Formula, Symmetry, Case, Method, Remark, Result, experiment
Ga4BNP4, Cm, "(010) surface, 3.6 Å film", WC, -, electron affinity 3.63 eV, -
tetragonal Ba1 Mg2 Si2, I4/mmm, "Y replacing Ba (Y_Ba), 1 out of 5", r²SCAN+SOC, -, substitution energy 0.65 eV, -
rhombohedral Ba1 In1 Pt2, R-3m, "(11-20) facet, 4.6 Å thick", SevenNet-0 (machine-learned potential), -, surface energy 0.67 J/m², -
monoclinic Al4 Ge1 Ni1 Ru4, Cm, -, r²SCAN, -, density 8.229 g/cm³; mean distance to the nearest neighbour 2.514 Å; lattice constant a 12.57 Å; lattice constant b 4.193 Å; lattice constant c 5.120 Å; β of the conventional cell 105.9 °, -
monoclinic Al5 As4 Ga3 P4, Cm, -, MS-B86bl, -, hole mass (harmonic mean over directions) 0.317 m_e, -
trigonal Hf1 S6 Ta1 Zr1, P3m1, "Cr replacing Ta (Cr_Ta), 1 out of 4", r²SCAN+rVV10, -, lattice constant a 3.572 Å; lattice constant c 17.58 Å; mean distance from the doped site to its 6 nearest neighbours 2.470 Å; change in volume per atom 0.410 %, -
rhombohedral Mg1 Se7 Zn6, R3m, "neutral Zn vacancy (V_Zn) (site 3 of 6), 42 atoms per supercell", r²SCAN, -, mean outward shift of the defect site's first shell of neighbours -0.073 Å; largest shift of a host atom 0.101 Å, -
orthorhombic Cs1 Pd1 Rb1 S2, Imm2, "(010) facet, 11.0 Å thick", HSE03, -, calculated smallest direct gap 1.634 eV, -
monoclinic F3 O1 V1, P21/c, "freestanding sheet, 1 ML", HSE06+D3(BJ), -, calculated band gap 5.50 eV, -
triclinic Cd4 S1 Se4 Zn1, P1, -, PET-OMat-S (machine-learned potential), -, volume 27.7 Å³ per atom, -
trigonal Ba3 Cr2 O9 Zr1, P-3m1, "neutral O vacancy (V_O) (next to 2 Cr), 30-site supercell, all Δμ = 0 relative to the elemental phases", r²SCAN, -, formation energy 2.58 eV, -
hexagonal C2 N2 Nb1 Zr3, P-6m2, -, HSE, -, calculated band gap 0.00 eV, -
tetragonal La1 Rh1 Sn3, I4mm, "neutral B interstitial (B_i), 25 atoms per supercell", r²SCAN, -, density of states within about 0.4 eV of the Fermi level 0.378 states/eV per atom, -
monoclinic Sn1 Te8 Ti1 Zr2, P2/m, "I replacing Te (I_Te) (next to 1 Sn, 1 Ti and 1 Zr), 1 out of 16", r²SCAN+SOC, -, density of states within about 0.4 eV of the Fermi level 0.336 states/eV per atom, -
cubic Pt1 Zr3, Pm-3n, -, r²SCAN-L, -, formation energy -0.54 eV per atom, -
monoclinic F1 Mo1 O4 Sc1, C2/m, -, LDA, doubtful: it includes the strain energy of another functional's geometry, formation energy -3.04 eV per atom, -
orthorhombic Al3 Hf2 Zr2, Cmmm, -, N12, -, density of states within about 0.4 eV of the Fermi level 0.575 states/eV per atom, -
double perovskite Sr2CeIrO6, -, "(010) facet, 8.8 Å thick", r²SCAN, -, work function 4.12 eV, -
monoclinic Cu5 Mg1, C2/m, "(100) facet, 15.5 Å thick", r²SCAN+D3(BJ)-ATM, -, work function 4.39 eV, -
trigonal C1 F2 N2 Sr2, P-3m1, "(11-20) facet, 6.0 Å thick", r²SCAN, -, surface energy 0.64 J/m², -
trigonal Nb2 Pt3 S8 Se2, P-3m1, "neutral Pt vacancy (V_Pt) (next to 6 Se), 45-site supercell, all Δμ = 0 relative to the elemental phases", LDA, doubtful: it includes the strain energy of another functional's geometry, formation energy 2.85 eV, -
tetragonal Fe1 Ni1 Pt2, P4/mmm, "neutral Ni vacancy (V_Ni), 32-site supercell, all Δμ = 0 relative to the elemental phases", GGA-PBEsol, -, formation energy 1.60 eV, -
Pb3Sn2SeTe4, Imm2, -, MACE-MPA-0 (machine-learned potential), without LO-TO splitting, highest zone-center phonon frequency 135 cm⁻¹, -
tetragonal Ag1 Bi4 Pd3 Sr2, P-4m2, "neutral O interstitial (O_i), 30-site supercell, all Δμ = 0 relative to the elemental phases", HSE, doubtful: it includes the strain energy of another functional's geometry, formation energy -1.32 eV, -
monoclinic Cd1 S5 Se1 Zn5, Cm, "Cl replacing S (Cl_S) (site 1 of 5), 1 out of 15", HSE, doubtful: it includes the strain energy of another functional's geometry, substitution energy 1.36 eV, -
orthorhombic Cl4 Os1, Cmmm, "Sb replacing Os (Sb_Os), 1 out of 6", r²SCAN+D3(BJ), doubtful, net spin moment of the cell 3 μB, -
ZnSe, P42/mnm, -, GGA-PBEsol, -, calculated band gap 1.39 eV, ZnSe (F-43m): band gap 2.7 eV (p-type)
BaBi2F12, P-1, "sheet, 1 layer", PBEsol+D3(BJ), -, ionization potential 10.26 eV, -
monoclinic N3 P1 Si4, C2/m, -, HSE, -, median energy of the optical transitions 6.686 eV; energy of mixing from SiN and SiP in the Pnnm structure 280.8 meV/atom, -
orthorhombic Br1 Cl2 Cs1 Pb1, Cmmm, -, r²SCAN, -, lattice constant a 11.07 Å; lattice constant b 11.07 Å; lattice constant c 6.023 Å, -
monoclinic Hg2 In1 Se1, C2/m, "(010) facet, 10.2 Å thick", GGA-PBEsol, -, surface energy 0.32 J/m², -
NaGaGeO4, I-4, "Sn substituting for Ga, 1 in 5", r²SCAN, -, substitution energy 2.86 eV, -